Computed values

* Cs3GeI3Br2 (Pmm2): r2SCAN+rVV10 formation energy -1.41 eV per atom
* Fe1 Li4 Ni4 O9 (C2/m): r2SCAN+U formation energy -1.54 eV per atom
* Ba1 N4 Sr1 Th2 (P-6m2): r2SCAN+rVV10 formation energy -1.53 eV per atom
* TlYGe2O7 (C2): DFT-HSE06 formation energy -1.96 eV per atom